Calculated properties

Ta2ZnAl (Amm2), +1% biaxial strain in the (001) plane; r²SCAN; minimum optical phonon frequency ω$_{min}$ at the Γ point (imaginary modes negative): 75.97 cm^-1
K2CaPbO4 (P2/m); PBEsol; minimum optical phonon frequency ω$_{min}$ at the Γ point (imaginary modes negative): 83.30 cm^-1
InAl$_3$AsSb$_3$ (Cm), +2% biaxial strain parallel to (001); SevenNet-0 (machine-learned potential); minimum optical phonon frequency ω$_{min}$ at the Γ point (imaginary modes negative): 49.16 cm^-1
IrCuGa$_4$ (I422); PBEsol; minimum optical phonon frequency ω$_{min}$ at the Γ point (imaginary modes negative): 90.59 cm^-1; phonon-limited basal-plane resistivity at 300 K: 26.62 μΩ cm; c-axis electron-phonon resistivity at 300 K: 37.19 μΩ cm; electron-phonon interaction constant lambda: 0.826; 300 K electron mean free path: 3.862 nm
AgI$_3$ (R$\bar{3}$m); HSE06; minimum optical phonon frequency ω$_{min}$ at the Γ point (imaginary modes negative): 24.71 cm^-1
Au$_2$HPS$_4$ (P1); PBEsol; minimum optical phonon frequency ω$_{min}$ at the Γ point (imaginary modes negative): 46.75 cm^-1; one-third of the trace of the high-frequency dielectric tensor: 6.382; long-wavelength refractive index n$_∞$ averaged over polarisation directions: 2.526
V$_2$WIn (P4/mmm); PBEsol; minimum optical phonon frequency ω$_{min}$ at the Γ point (imaginary modes negative): 124.9 cm^-1
ordered Sn$_{0.25}$Si$_{0.25}$Ge$_{0.5}$ (P3m1), +1.5% strain applied along the [1$\bar{1}$00] axis; r²SCAN; minimum optical phonon frequency ω$_{min}$ at the Γ point (imaginary modes negative): 35.91 cm^-1
RhPdCuAl (F-43m); r²SCAN; minimum optical phonon frequency ω$_{min}$ at the Γ point (imaginary modes negative): 179.2 cm^-1
Sc$_2$Se$_3$ (R$\bar{3}$m); PET-OMat-S+D3(BJ) (machine-learned potential); minimum optical phonon frequency ω$_{min}$ at the Γ point (imaginary modes negative): 66.23 cm^-1
BaCu$_2$Ni (R3m); HSE06; minimum optical phonon frequency ω$_{min}$ at the Γ point (imaginary modes negative): 42.48 cm^-1
scheelite-type YVO$_4$, -2% biaxial strain parallel to (100); PBEsol; minimum optical phonon frequency ω$_{min}$ at the Γ point (imaginary modes negative): 149.3 cm^-1; one-third of the trace of the high-frequency dielectric tensor: 5.154; long-wavelength refractive index n$_∞$ averaged over polarisation directions: 2.270 [experiment: unstrained YVO4 (I41/amd): refractive index = 1.97 (at 800 nm)]